Calculated properties

When a surface Ti atom (bonded to 5 N, and to O of the adsorbate; 0.1 Å below the adsorbate-free surface's top heavy atom; one of 2 alike) beside intact adsorbed CF3COOH on bare TiN(100) (coverage 0.86 per nm²) is calculated with PBEsol ΔSCF on r2SCAN+rVV10 geometries (remark: its lab check passed, but had no case like this; at best metastable, as a reacted form is lower), the Ti 2p3/2 chemical shift referenced to the substrate's own Ti 2p3/2 line is 0.04 eV.

We ran RPBE ΔSCF on r2SCAN+rVV10 geometries on a surface Ti atom (bonded to H and 8 Si, and to C of the adsorbate; level with the adsorbate-free surface's top heavy atom) beside reacted Ta(NMe2)5 (split into C8H24N4Ta (on Si and Ti) and C2H6N (on Ti)) on pristine (001) facet of C54-type TiSi2 (adsorption density 0.64 nm⁻²) (remark: its lab check passed, but had no case like this; the thin slab distorts; the surface is metastable, as it has a lower form; other products may be lower) and found that its Ti 2p3/2 chemical shift referenced to the substrate's own Ti 2p3/2 line is 0.37 eV.

When a surface Ti atom (bonded to 5 O, and to O of the adsorbate; 0.7 Å below the adsorbate-free surface's top heavy atom) beside the adsorbed product of the step MoO2Cl2 → MoO2Cl* + Cl* on clean anatase-TiO2(101) slab (adsorption density 0.86 nm⁻²) is calculated with PBEsol ΔSCF on r2SCAN+rVV10 geometries (remark: its lab check passed, but had no case like this; the product may have lower forms; less sure for a transition metal in a compound), the Ti 2p3/2 chemical shift referenced to the substrate's own Ti 2p3/2 line is -0.03 eV.

When a Ti atom (bonded to 4 O, and to O of the surface) of intact adsorbed Ti(OEt)4 on α-cristobalite SiO2(101) with 4.9 single silanols per nm² (coverage 0.61 per nm²) is calculated with r2SCAN ΔSCF on r2SCAN+rVV10 geometries (remark: not checked against measurements; less sure for a transition metal in a compound), the core-level Ti 2p3/2 binding-energy shift (relative to Ti bonded to 4 O in gaseous Ti(OEt)4) is 0.15 eV, the initial-state part of the Ti 2p3/2 shift (relative to Ti bonded to 4 O in gaseous Ti(OEt)4) is 0.81 eV and the final-state (screening) part of the Ti 2p3/2 shift (relative to Ti bonded to 4 O in gaseous Ti(OEt)4) is -0.66 eV.